Calculated properties

We ran CHGNet 0.3.0 (machine-learned potential) on ZrMoC2 (R-3m) (-1.2% uniaxial strain along [0001]) and found that its atomic volume is 11.6 Å³/atom.
When Ba₂ZrPbO₆ (No. 87) is calculated with HSE06, the calculated energy band gap is 3.67 eV.
We ran PBEsol on HfNi₂Si₂ (No. 139) ((001)-plane biaxial strain: +2%) and found that its ε_⊥ (normal to the (001) plane) is -2.095 %.
We ran r2SCAN on HfTaNb2C4 (Cmmm) (at 3 GPa) and found that its atomic volume is 11.4 Å³/atom.
When Sr2CuCoO6 (P4/mmm) is calculated with PBE (remark: doubtful: it includes the strain energy of another functional's geometry), the heat of formation is -1.70 eV atom⁻¹.
When FePtPdNi (No. 25) ((001)-plane biaxial strain: +3.6%) is calculated with EAM (force field), the atomic volume is 13.1 Å³/atom.
We ran PBE0@PBE on ordered Ge₀.₅Sn₂.₅N₄ (No. 6) and found that its calculated energy band gap is 1.82 eV.
We ran r2SCAN+D3(BJ) on WNbS2Te2 (P-6m2) and found that its atomic volume is 22.1 Å³/atom.
When Nb₄WC₂N₃ (No. 187) is calculated with MACE-MPA-0 (machine-learned potential) (remark: without LO-TO splitting), the top zone-centre optical mode is 603 cm⁻¹.
We ran PET-OMat-S (machine-learned potential) on PdCo₂ (No. 71) and found that its atomic volume is 12.5 Å³/atom.
We ran HSE06@PBE on ordered Ga₀.₆₂₅Al₀.₃₇₅Se (No. 156) ((0001)-plane biaxial strain: +2%) and found that its calculated minimum direct band gap is 1.561 eV.
When Sn₂WReS₈ (No. 25) is calculated with r2SCAN (remark: doubtful: it includes the strain energy of another functional's geometry), the heat of formation is -0.27 eV atom⁻¹.
We ran PBEsol on TiNiSi₂ (No. 123) ((110)-plane biaxial strain: +0.75%) and found that its density of states within about 0.2 eV of the Fermi energy is 0.485 states/eV per atom, its Fermi-surface average of v_F is 4.060 10⁵ m/s, its E_strained − E_unstrained is 1.318 meV atom⁻¹ and its mean in-plane stress (negative in compression) is 2.382 GPa.
When an ultrathin sheet of ordered Zn₀.₇₅Cd₀.₂₅Br₂ (fixed Zn₃CoBr₈ cell) is calculated with HSE06, the VBM depth below vacuum is 7.74 eV.
We ran PBE on ordered LiTa₀.₅Nb₀.₅O₃ (No. 5) ((001)-plane biaxial strain: -4.5%) and found that its unit cell dimension a is 4.872 Å, its b-axis length is 9.285 Å, its cell length c is 5.154 Å, its density is 5.627 g cm⁻³, its mean distance to the closest neighbouring atom is 1.982 Å and its distance from niobium to the closest atom in its first coordination shell is 1.951 Å.
When V₄Fe₂C (No. 227) is calculated with PBE, the unit cell dimension a is 10.86 Å.